Within hybrid DFT (HSE06), Re on Mg's site in MgO (Fm-3m) (charge +2, spin 3/2, about Oh symmetry) is found to have a total spin population on the Mg atoms of 0.03 electrons, a total spin population on the O atoms of 0.72 electrons and a total spin population on the Re atoms of 2.25 electrons.